DFT results

Au$_{2}$AgCuBa$_{4}$O$_{8}$ [I4/mmm] by DFT (LDA) (remark: doubtful: it includes the strain energy of another functional's geometry) → energy of mixing from Ba2CuAuO4 and Ba2AgAuO4 in the P4/mmm structure -6.090 meV/atom